Computed values

Zn2CdO3 (space group P6_3mc, no. 186), same cell size and shape as MgZn2O3 by r2SCAN -> nearest-neighbor distance averaged over all atoms 1.932 angstrom, ⟨d⟩ from the Cd site to its 4 NNs 2.091 angstrom
Ca2NaAsO (space group P4/mmm, no. 123), same cell size and shape as NaCa2SbO by HSE06 -> nearest-neighbor distance averaged over all atoms 2.556 angstrom, ⟨d⟩ from the As site to its 12 NNs 3.353 angstrom
CaLiScIn (space group F-43m), on the lattice of CaMgScIn by r2SCAN -> nearest-neighbor distance averaged over all atoms 3.203 angstrom, ⟨d⟩ from the Li site to its 8 NNs 3.203 angstrom
rock-salt NaBr (space group Fm-3m), +1.12% shear strain between [110] and [001] by r2SCAN -> nearest-neighbor distance averaged over all atoms 2.974 angstrom, smallest first-neighbour distance of sodium 2.974 angstrom, longest Na–neighbour distance in the first coordination sphere 2.974 angstrom
1:2 ordered perovskite Ta2CaBa3O9, [1-100], [11-20] shear strain component = +3% by r2SCAN -> nearest-neighbor distance averaged over all atoms 2.171 angstrom, smallest first-neighbour distance of calcium 2.244 angstrom, longest Ca–neighbour distance in the first coordination sphere 2.295 angstrom
Ge5Si (space group P3m1), +1.6% uniaxial strain along [0001], other dimensions held by r2SCAN -> nearest-neighbor distance averaged over all atoms 2.440 angstrom, smallest first-neighbour distance of germanium 2.425 angstrom, longest Ge–neighbour distance in the first coordination sphere 2.489 angstrom
F (space group P6_3/m, no. 176), pressure: 2 GPa by HSE06+D3 -> nearest-neighbor distance averaged over all atoms 1.387 angstrom, smallest first-neighbour distance of fluorine 1.387 angstrom, longest F–neighbour distance in the first coordination sphere 1.387 angstrom
Cu4SnGeS6 (space group Cm), +3% biaxial strain in the (100) plane, other dimensions held by PBEsol -> nearest-neighbor distance averaged over all atoms 2.312 angstrom, smallest first-neighbour distance of sulfur 2.284 angstrom, longest S–neighbour distance in the first coordination sphere 2.574 angstrom
ZnTa2O6 (space group P42/mnm), +3% uniaxial strain along [001], other dimensions held by r2SCAN -> nearest-neighbor distance averaged over all atoms 2.006 angstrom, smallest first-neighbour distance of oxygen 1.987 angstrom, longest O–neighbour distance in the first coordination sphere 2.184 angstrom
MoGeC2 (space group P3m1), on the lattice of MoSiC2 by r2SCAN -> nearest-neighbor distance averaged over all atoms 1.924 angstrom, ⟨d⟩ from the Ge site to its 4 NNs 1.919 angstrom
Mg2ZnS3 (space group P-3m1), on the lattice of Mg2ZnSe3 by r2SCAN -> nearest-neighbor distance averaged over all atoms 2.699 angstrom, ⟨d⟩ from the S site to its 6 NNs 2.709 angstrom
ramsdellite-type TiO2, under biaxial strain of +2.4% in the (100) plane, other dimensions fixed by r2SCAN -> nearest-neighbor distance averaged over all atoms 1.889 angstrom, smallest first-neighbour distance of oxygen 1.876 angstrom, longest O–neighbour distance in the first coordination sphere 2.084 angstrom
SnPdBa (space group P6_3/mmc, no. 194), same cell size and shape as BaCuSn by PBEsol -> nearest-neighbor distance averaged over all atoms 2.920 angstrom, ⟨d⟩ from the Pd site to its 3 NNs 2.580 angstrom
RhMo (space group P-6m2, no. 187), same cell size and shape as RuRh by r2SCAN -> nearest-neighbor distance averaged over all atoms 2.659 angstrom, ⟨d⟩ from the Mo site to its 12 NNs 2.683 angstrom
SnBaF4 (space group Amm2, no. 38), same cell size and shape as BaGeF4 by r2SCAN -> nearest-neighbor distance averaged over all atoms 2.268 angstrom, ⟨d⟩ from the Sn site to its 4 NNs 2.191 angstrom
Pb3CdS2Se2 (space group Pmm2, no. 25), same cell size and shape as MgPb3S2Se2 by r2SCAN -> nearest-neighbor distance averaged over all atoms 2.901 angstrom, ⟨d⟩ from the Cd site to its 6 NNs 2.884 angstrom